Computed values

We ran r²SCAN+rVV10 on NH3 adsorbed on the Ru(0001)(2×2)-O surface with O in hcp hollows at 1/4 ML (coverage 0.99 per nm², intact) and found that its shortest bond from adsorbate N to surface Ru is 2.18 Å and its largest change in N-H bond length on adsorption is 0.005 Å.